Computed values

Crystal & Space group & Method & Interband ε2 (3 eV) & Interband ε2 (5 eV) \\
\hline
NbBe3 & R-3m, No. 166 & r²SCAN & 20 & 7.5 \\